[HSE06-D3(BJ)//r2SCAN+rVV10] hydroxylated α-cristobalite SiO₂(101) (4.9 OH/nm², single silanols), etch step (*O)2TiF2 + HF(g) → (*O)TiF3 + *OH (HF breaking the Ti-O back bond; once the site has reacted with 1 HF; Ti in place of the reacting Si atom; the site also has a dative bond to *OH), 1.63 nm² supercell (remark: not checked against measurements; other bonds change too): ΔEr for the best of the sites examined (separated reactants to product) = -0.38 eV
[DFT (r2SCAN)] amorphous InGaZnO₄ generated with a cooling rate of 270 K/ps, Zn atom (neighbours O at 1.92, 1.97, 1.99 and 2.03 Å; nearest metal Zn at 2.96 Å), quenched structure 3, no defects (remark: not checked against measurements; a learned potential made the glass): initial-state Zn 1s core-level shift (CLS) from the mean Zn binding energy in the defect-free film = 0.00 eV
[r2SCAN+rVV10] Ru(0001) with O adatoms occupying one in four hcp hollows in a (2×2) array, reaction NH3 → NH2* + H* (dissociative adsorption), surface cell area 1.01 nm²: Bader charge of the reacting Ru atom at the transition state = 0.27 e, Bader charge of the reacting O atom at the transition state = -1.16 e, Bader charge of the reacting N atom at the transition state = -1.11 e, Bader charge of the reacting H atom at the transition state = 0.62 e
[LDA on r2SCAN+rVV10 geometries] substrate-free HfO₂ film with a thickness of 5 cation layers, cut parallel to the (111) plane of the polar Pca21 crystal, polarization along c, 2 OH⁻ adsorbed on the positive surface and 2 H⁺ on the negative surface per 45 Å² cell (remark: not checked against measurements): bulk energy of the parent phase with respect to monoclinic P21/c bulk = 48.6 meV per cation
[r2SCAN+rVV10] clean molybdenum (110) surface, reaction BuSH → SBu* + H* (by S-H scission; BuSH = butanethiol), 1.12 nm² surface unit cell (remark: this method missed its lab check on barriers): reaction barrier from the adsorbed state = 0.15 eV, TS energy relative to separated reactants = -1.91 eV